Simulation summary

HSE06 hybrid DFT run on Na₂PdBr₄ in C2/m, monoclinic finished: calculated minimum direct band gap = 2.45 eV
r2SCAN+rVV10 run on Cs₃Tl₅ in P4/mmm, tetragonal finished: atomic volume = 44.5 A^3/atom
r2SCAN meta-GGA run on Tb₃CuSnSe₇ in P6₃, hexagonal finished: atomic volume = 24.5 A^3/atom
r2SCAN+rVV10 run on RbCo₂P₂ in I4/mmm, tetragonal finished: magnetic moment per atom = 0.00 μB per atom